Calculated properties

Within RPBE with the computational hydrogen electrode, Pt/Pd(111) at +2% strain is found to have an oxygen reduction reaction (ORR) overpotential of 0.607 V and a hydrogen evolution reaction (HER) overpotential of 0.27 V.
Within RPBE with the computational hydrogen electrode, the Au(111) surface under −2% strain is found to have an oxygen reduction reaction (ORR) overpotential of 0.788 V.
Within RPBE with the computational hydrogen electrode, Au/Ag/Pd(111) at +1.5% strain is found to have an oxygen reduction reaction (ORR) overpotential of 0.945 V.